When BaAu2Ge (P63/mmc) is calculated with LDA, the DOS near E$_F$ (about ±0.2 eV) is 0.456 states/eV per atom.